Within r²SCAN, PtVO4 in I41md is found to have a Pt RMS displacement per axis at 298 K of 0.044 angstrom, a V RMS displacement per axis at 298 K of 0.059 angstrom and an O RMS displacement per axis at 298 K of 0.067 angstrom.